Computed values

La2Rh2Br (space group P63/mmc) was studied in r2SCAN+rVV10, where its surface energy of the lowest termination of the easiest face equals 0.07 J/m² and its work function of the lowest termination of the easiest face equals 4.37 eV.
ZnBeTe2 (space group P-4m2) was studied in HSE06 hybrid DFT, where its theoretical least direct gap equals 2.79 eV.